First-principles data

According to transition-state theory on r²SCAN+rVV10 (no better than guessing on published processes), the initial uptake of RuO4 after the inhibitor ethanethiol (100 Pa; a full layer wherever it stays) on pristine TiN(100) compared to amorphous Si3N4 bearing NH2 (4.3 nm⁻²) and NH (4.3 nm⁻²) (at 10 Pa precursor) (remark: this method missed its lab check on sticking probabilities; first steps on ideal surfaces, not a film's selectivity; one patch of a glass that a learned potential made; the limits are for a further step that takes 1 s or no time; the slab has a lower form; this approach missed its lab check on selectivity; uptake on TiN(100) is rough) has a lower bound on log₁₀(r_TiN(100)/r_Si3N4) at 150 °C of 7.5, a lower bound on log₁₀(r_TiN(100)/r_Si3N4) at 250 °C of 6.9, a lower bound on log₁₀(r_TiN(100)/r_Si3N4) at 350 °C of 6.4, an upper limit of lg(R_TiN(100)/R_Si3N4) at T = 150 °C of 10.4, an upper limit of lg(R_TiN(100)/R_Si3N4) at T = 250 °C of 9.2 and an upper limit of lg(R_TiN(100)/R_Si3N4) at T = 350 °C of 8.4.